Simulation summary

## Ga4SeS3 (C2/m), C2/m order with 44% unlike pairs
rev-vdW-DF2 results
energy relative to the Cm ordering: -1.219 meV per atom

## AuTaF6 (R-3)
HSE results
computed direct band gap: 3.909 eV

## monoclinic HfSbO4 (C2/m, monoclinic)
r2SCAN+D3(BJ) results
ΔHf: -2.34 eV per atom

## SmV2Fe5Co5 (Imm2)
GGA-PBE results
mean atomic volume: 12.7 Å³ per atom